HSE06 on r2SCAN geometries gives an O atom (bonded to 3 In and 1 Zn; 3.27 Å from the defect) at interstitial H (charge +1; as a hydroxyl; nearest metals In at 2.6 Å, In at 2.7 Å, In at 2.7 Å, Zn at 2.7 Å and Zn at 3.6 Å) in amorphous InGaZnO4 of low density (5.24 g/cm³) (remark: such values missed their lab check; a learned potential made the glass) a quadrupole coupling C_Q of ¹⁷O of -2.30 MHz.